cubic boron nitride, carbon–hydrogen defect pair (C(N)–H(i)), charge -1, spin 1/2, about Cs symmetry, nucleus: H with 1 N at 1.04 Å and 1 B at 1.39 Å, part of the defect, 1.39 Å from the atom with the most spin / PBEsol on HSE06 geometries (remark: this charge is never the stable one) / A_iso(¹H) 9.56 MHz / T(¹H) (A∥ = A_iso + 2T) 17.8 MHz / N↑ − N↓ in the atom's Voronoi cell 0.053 electrons
bilayer of GaSe-type GaInS2 (S-Ga-In-S from the bottom) on HfSe2 midway between AbC AbbA and AbC BccB stacking, registry given bottom first, anions in caps, strained to a shared lattice constant a / HSE06-D3(BJ) on r2SCAN+rVV10 geometries (remark: not checked against measurements) / potential step (top vacuum minus bottom vacuum) -390.0 mV